compound  case  theory  remark  ⟨d_NN⟩ [Å]  shortest interatomic distance between a substituted site and the remainder of the film [Å]
Au4Ag  (001) surface slab, ~7 Å slab cut parallel to {110} of the cubic parent structure, with Pt occupying the outermost Au sites  PBE  doubtful  2.653  2.644